First-principles data

Calculations on alpha-Ga2O3 (R-3c) with PBEsol (partly with r²SCAN force constants) yield an upper frequency limit of the phonon spectrum of 20.4 THz, a directionally averaged slow transverse sound velocity of 3.70 km s⁻¹, a direction-averaged vFT of 4.10 km s⁻¹ and a longitudinal speed of sound vL averaged over all directions of 7.47 km s⁻¹.